We ran DFT (LDA) on the (10-10) surface of FePt5 (P-62m) (12.4 Å film) (remark: doubtful: it includes the strain energy of another functional's geometry) and found that its surface formation energy is 2.7 J/m2.
When BaCrP2O7 (#2) is calculated with DFT-HSE06, the maximum atom-resolved spin moment is 3.715 μ_B.
We ran r2SCAN+rVV10 on substitutional Zr on the Hf site (ZrHf) (next to 6 Au and 4 Rh) in Hf2RhAu3 (#99) (1 in 8) and found that its electronic DOS in a window of about ±0.4 eV centered on the Fermi energy is 0.412 states/eV per atom.
We ran DFT-PBEsol on a film, in (11-20) orientation, of BaGeAs (about 9 Å thick, with Al for the outermost As) and found that its ⟨d_NN⟩ is 2.823 Å, its geometric thickness (center to center of the outermost atoms) is 6.821 Å and its nearest-neighbor distance between a substituted site and the rest of the film is 2.528 Å.
When Ge substituting for Sn in kesterite Cu2ZnSnSe4 (I-4) (1 in 4) is calculated with DFT-PBEsol, the substitution energy E_sub is 0.2 eV.
We ran PET-OMat-S (machine-learned potential) on Zr2MoSi6 (#21) and found that its wavenumber of the lowest-lying optical phonon at the Brillouin zone centre (negative if imaginary) is 130.9 cm-1.
When a (001) slab of AuAg3 (#63) (9.4 Å film) is calculated with TM (remark: doubtful: it includes the strain energy of another functional's geometry), the surface formation energy is 1.2 J/m2.
We ran DFT-PBEsol on K2NaCdF6 (#87) and found that its calculated band gap E_g is 0.0 eV.
When the (110) surface of Hf3Ti2N5 (I4/mmm) (8.8 Å film) is calculated with DFT-HSE06, the electron work function is 1.9 eV.
We ran DFT-HSE06 on a (11-20) slab of ordered Sn0.25Ge0.75 (#148) (10.3 Å film) and found that its calculated band gap E_g is 0.0 eV.
When a neutral B interstitial in Co6BSi2 (P-62m) (27-atom cell) is calculated with r2SCAN+rVV10, the electronic DOS in a window of about ±0.4 eV centered on the Fermi energy is 0.694 states/eV per atom, the spin polarization near the Fermi level is -60.62 %, the net μ_spin per cell is 18.03 μ_B and the maximum atom-resolved spin moment is 1.252 μ_B.
We ran TPSSh on LiBaSb (#129) and found that its calculated band gap E_g is 0.7 eV.
When the neutral Pd vacancy (VPd) (site 6 of 6) in Pd3InAs (#1) (30-atom cell) is calculated with DFT-HSE06, the electronic DOS in a window of about ±0.4 eV centered on the Fermi energy is 0.314 states/eV per atom.
We ran DFT-r2SCAN on substitutional In on the Sr site (InSr) (9-fold site) in Sr2BN2F (#62) (1 in 16) and found that its unit cell dimension a is 9.857 Å, its b-axis lattice constant is 3.910 Å, its c lattice constant is 10.24 Å, its mean dopant–neighbour distance over the 9 closest atoms is 2.761 Å and its ΔV_atom/V_atom is 0.372 %.
We ran AM05 on substitutional Ta on the Zr site (TaZr) in Zr2AgS4 (#141) (1 in 8) and found that its electronic DOS in a window of about ±0.4 eV centered on the Fermi energy is 0.358 states/eV per atom.
When Ni4Cu5 (I4/mmm) is calculated with r2SCAN+rVV10, the electronic DOS in a window of about ±0.2 eV centered on the Fermi energy is 0.756 states/eV per atom, the spin polarization near the Fermi level is -54.17 % and the maximum atom-resolved spin moment is 0.483 μ_B.